## tetragonal K2ZnSiSe4 (I-4)
PET-MAD-S 1.6 (machine-learned potential) results
bulk modulus: 28 GPa

## triclinic ordered Hf0.75Zr0.25O2 (P-1), P-1 order with 41% unlike pairs
MACE-MPA-0 (machine-learned potential) results
volume: 12 Å³ per atom

## hexagonal Au2AgSb (P-6m2)
r²SCAN results
density of states within about 0.2 eV of the Fermi level: 0.427 states/eV per atom
mean Fermi velocity: 8.666 10⁵ m/s

## rhombohedral cesium hexafluoroniobate (R-3), -1.5% uniaxial strain along [0001], other dimensions held
GGA-PBEsol results
mean distance to the nearest neighbour: 2.057 Å
shortest distance from Nb to its first shell of neighbours: 1.905 Å
longest distance from Nb to its first shell of neighbours: 1.905 Å

## orthorhombic ZrSiCSn (Pmn2_1)
MACE-MPA-0 (machine-learned potential) results
shear modulus (Hill average): 38.88 GPa
Young's modulus (Hill average): 101.7 GPa
Poisson's ratio (Hill average): 0.308
longitudinal speed of sound in a polycrystal: 4.763 km/s
transverse speed of sound in a polycrystal: 2.508 km/s
elastic Debye temperature: 326.1 K

## trigonal MoSeTe (P3m1), +3% shear strain between [11-20] and [0001]
HSE06@PBE results
computed smallest direct gap: 1.329 eV

## rhombohedral Ba4PdO6 (R-3c), +2.4% biaxial strain in the (10-10) plane
HSE06@PBE results
computed smallest direct gap: 2.879 eV

## rutile tin dioxide (P4_2/mnm)
GGA-PBE results
mean electron mass: 0.19 electron masses
lab value: electron mass = 0.3 m_e (density-of-states)